Simulation summary

Calculations on a Ge atom (bonded to 3 O at 1.72 to 1.95 Å and 1 Ge at 2.44 Å; 0.0 Å from the defect's centre; 0.2 Å into the amorphous GeO2 from the interface) at a Ge dangling bond (backed by two O and one Ge) (charge +1; 0.2 Å into the amorphous GeO2 from the interface) in a stack of GeO2 film on the Ge(001) substrate in model 2 with r2SCAN ΔSCF on HSE06 geometries (remark: atoms' shifts narrowly missed their lab check; one small model of the interface; includes this model's interface dipole) yield a Ge 2p XPS chemical shift from the mean binding energy inside the defect-free germanium of 1.84 eV.